Computed values

CuWO4 (copper tungsten oxide) [P-1] | PBE (remark: doubtful) | magnetization M 0.17 μB/atom
PbZnTiS4 (lead zinc titanium sulfide) [R3m] | PBE+D3(BJ) | magnetization M 0.02 μB/atom